Computed values

Compound	Space group	Method	net magnetization [μB per atom]
ScSbSe3	R3m, no. 160	r2SCAN+D4	0.00